Calculated properties

* Ga2PSb (P-4m2): SevenNet-l3i5 (machine-learned potential) formation energy per atom -0.2 eV/atom
* Al3As2P (C2221): PBE+D4 (remark: doubtful: it includes the strain energy of another functional's geometry) formation energy per atom -0.5 eV/atom
* MgHgBr4 (P-4m2): PBE+D3(BJ) formation energy per atom -1.1 eV/atom
* Mg2CdPAs (P3m1): DFT (PBE) formation energy per atom -0.4 eV/atom